{"compound": "amorphous Al2O3 film on amorphous InGaZn4O7", "system": "Zn atom (bonded to 1 H at 1.70 Å and 3 O at 1.94 to 2.12 Å; bonded to the added H; 0.4 Å into the amorphous InGaZn4O7 from the interface) at an O vacancy with added 2 H (charge +2; 1.2 Å into the amorphous Al2O3 from the interface) in a stack", "method": "HSE06 hybrid DFT", "remark": "one small model of the interface; includes a wider rearrangement of the stack", "intrinsic-atomic-orbital (IAO) charge of Zn (ground state) [e]": 1.49}
{"compound": "amorphous Al2O3 on amorphous In3GaZn2O8", "system": "Zn atom (bonded to 4 O at 1.90 to 2.29 Å; 2.2 Å from the defect's centre; 3.3 Å into the amorphous In3GaZn2O8 from the interface) at an O vacancy (charge +2; 2.8 Å into the amorphous In3GaZn2O8 from the interface) in a stack", "method": "HSE06 hybrid DFT", "remark": "one small model of the interface; includes a wider rearrangement of the stack; atoms move off their sites", "intrinsic-atomic-orbital (IAO) charge of Zn (ground state) [e]": 1.51}
{"compound": "amorphous HfO2 film on amorphous InGaZnO4", "system": "Zn atom (bonded to 4 O at 1.88 to 2.17 Å; at the interface) in a stack", "method": "HSE06 hybrid DFT", "remark": "one small model of the interface", "intrinsic-atomic-orbital (IAO) charge of Zn (ground state) [e]": 1.51}
{"compound": "amorphous SiO2 film on amorphous InGaZnO4", "system": "Zn atom (bonded to 4 O at 1.90 to 2.05 Å; 2.4 Å from the defect's centre; 3.8 Å into the amorphous InGaZnO4 from the interface) at interstitial H (charge +1; 6.0 Å into the amorphous InGaZnO4 from the interface) in a stack", "method": "HSE06 hybrid DFT", "remark": "one small model of the interface", "intrinsic-atomic-orbital (IAO) charge of Zn (ground state) [e]": 1.50}
{"compound": "amorphous Al2O3 film on amorphous InGaZnO4", "system": "Zn atom (bonded to 4 O at 1.94 to 2.06 Å; 2.3 Å from the defect's centre; 7.0 Å into the amorphous InGaZnO4 from the interface) at an O vacancy (charge 0; 6.4 Å into the amorphous InGaZnO4 from the interface) in a stack", "method": "HSE06 hybrid DFT", "remark": "one small model of the interface", "intrinsic-atomic-orbital (IAO) charge of Zn (ground state) [e]": 1.50}
{"compound": "amorphous Al2O3 film on amorphous InGa3Zn2O8", "system": "Zn atom (bonded to 4 O at 1.92 to 2.06 Å; 1.7 Å into the amorphous InGa3Zn2O8 from the interface) in a stack", "method": "HSE06 hybrid DFT", "remark": "one small model of the interface", "intrinsic-atomic-orbital (IAO) charge of Zn (ground state) [e]": 1.52}